## Q³ α-cristobalite SiO$_{2}$(101) surface (4.9 SiOH nm⁻²), band of the Si-O stretch of OH bonded to Hf and Si (one mode per cell) at the reacting site before the step O-Hf(OMe)3* + H2O → O-Hf(OH)(OMe)2* + MeOH (earlier: Hf(OMe)4 monomer binds at O-H and loses OMe as MeOH), cell area 1.6 nm²
DFT (PBEsol) results
remark: not checked against measurements
infrared intensity per cell for polarization perpendicular to the surface: 67 km/mol